Computed values

1. Ag6Ga2Al (No. 2): r2SCAN average volume per atom 16.8 Å3/atom
2. Pd4Cu3 (No. 12): r2SCAN average volume per atom 13.8 Å3/atom
3. Cs3Ac3PuO8 (No. 166): r2SCAN average volume per atom 23.4 Å3/atom
4. Sr2CaIrO6 (No. 87): r2SCAN average volume per atom 13.7 Å3/atom